Pd5Se8 [F-43m] by r²SCAN => density ρ 6.70 g cm⁻³, energy relative to competing phases 45 meV/atom, cohesive energy 3.43 eV atom⁻¹, DOS at E_F 0.31 per eV per atom
AsCd2FSe4 [Pnnm] by r²SCAN+rVV10 => density ρ 5.42 g cm⁻³, energy relative to competing phases 124 meV/atom, cohesive energy 2.84 eV atom⁻¹
Ge2SbSn [C2/m] by r²SCAN+rVV10 => density ρ 6.22 g cm⁻³, energy relative to competing phases 41 meV/atom, cohesive energy 3.56 eV atom⁻¹, DOS at E_F 0.24 per eV per atom
Fe2OCl4 [Pnnm] by r²SCAN+U+rVV10 => density ρ 2.81 g cm⁻³
Ba2Sb [I4/mmm] by r²SCAN => density ρ 5.03 g cm⁻³, energy relative to competing phases 27 meV/atom, cohesive energy 3.29 eV atom⁻¹, DOS at E_F 0.42 per eV per atom; vs measured: density = 5.23 g/cm³ (La2Sb type, X-ray diffraction)
BFe2Mn [Pnma] by GGA-PBEsol => density ρ 8.05 g cm⁻³, energy relative to competing phases 72 meV/atom, DOS at E_F 1.08 per eV per atom
IrPdS5Zn2 [P-1] by r²SCAN+rVV10 => density ρ 5.90 g cm⁻³, energy relative to competing phases 139 meV/atom, cohesive energy 4.00 eV atom⁻¹, DOS at E_F 0.10 per eV per atom
CoGa2O6Ti [C2/c] by r²SCAN+U => density ρ 5.18 g cm⁻³
bct indium metal by r²SCAN => density ρ 7.25 g cm⁻³, cohesive energy 2.40 eV atom⁻¹, DOS at E_F 0.409 per eV per atom; vs measured: density = 7.31 g/cm³ (distorted ccp), cohesive energy = 58 kcal/mol, or 2.52 eV per atom (298 K)
N3SnSr2Y [P42/mcm] by r²SCAN => density ρ 5.14 g cm⁻³, energy relative to competing phases 131 meV/atom, cohesive energy 4.56 eV atom⁻¹, DOS at E_F 0.14 per eV per atom
N3WY [Cmme] by r²SCAN => density ρ 5.09 g cm⁻³, energy relative to competing phases 259 meV/atom, cohesive energy 6.25 eV atom⁻¹
O2PtZn [Pmn21] by r²SCAN => density ρ 9.92 g cm⁻³, energy relative to competing phases 51 meV/atom, cohesive energy 4.24 eV atom⁻¹
CuAuGe [P63/mmc] by r²SCAN => density ρ 10.77 g cm⁻³, energy relative to competing phases 217 meV/atom, cohesive energy 3.55 eV atom⁻¹, DOS at E_F 0.25 per eV per atom
Mn2PtRh [I4/mmm] by r²SCAN => density ρ 11.92 g cm⁻³, energy relative to competing phases 2 meV/atom, cohesive energy 4.99 eV atom⁻¹, DOS at E_F 1.01 per eV per atom
CuTe5Y3 [Cm] by r²SCAN => density ρ 5.43 g cm⁻³, energy relative to competing phases 35 meV/atom, cohesive energy 4.46 eV atom⁻¹
Zn3O2(CO3) [P21] by r²SCAN+rVV10 => density ρ 5.19 g cm⁻³, energy relative to competing phases 54 meV/atom, cohesive energy 4.59 eV atom⁻¹
Al2Fe [Fd-3m] by r²SCAN => density ρ 4.46 g cm⁻³, energy relative to competing phases 69 meV/atom, cohesive energy 4.13 eV atom⁻¹, DOS at E_F 0.64 per eV per atom
Be4CN4 [P-43m] by r²SCAN => density ρ 3.05 g cm⁻³, energy relative to competing phases 611 meV/atom, cohesive energy 4.99 eV atom⁻¹
MoGeBi [I4/mmm] by r²SCAN+rVV10 => density ρ 9.67 g cm⁻³, energy relative to competing phases 221 meV/atom, cohesive energy 4.10 eV atom⁻¹, DOS at E_F 0.43 per eV per atom
CuGaSi2 [Cmmm] by r²SCAN => density ρ 4.57 g cm⁻³, energy relative to competing phases 46 meV/atom, cohesive energy 4.03 eV atom⁻¹, DOS at E_F 0.17 per eV per atom
monoclinic GaTe [C2/m] by r²SCAN => density ρ 5.10 g cm⁻³, energy relative to competing phases -95 meV/atom, cohesive energy 3.00 eV atom⁻¹; vs measured: density = 5.44 g/cm³ (monoclinic)
Cd3CoCr8S16 [P63mc] by r²SCAN => density ρ 4.18 g cm⁻³, energy relative to competing phases 18 meV/atom, cohesive energy 3.95 eV atom⁻¹
Ca3N2 [C2/m] by r²SCAN => density ρ 2.88 g cm⁻³, energy relative to competing phases 39 meV/atom, cohesive energy 4.08 eV atom⁻¹; vs measured: Ca3N2 (cubic, Ia-3): density = 2.64 g/cm³
Al2CaS6Ta [P-1] by r²SCAN => density ρ 3.28 g cm⁻³, energy relative to competing phases 50 meV/atom, cohesive energy 4.95 eV atom⁻¹